Simulation summary

Formula & Space group & Functional & Density [g/cm³] & Energy above competing phases [meV/atom] & Cohesive energy [eV/atom] \\
\hline
Sr2CuO3 & Pmmm & r²SCAN & 5.47 & 25 & 4.96 \\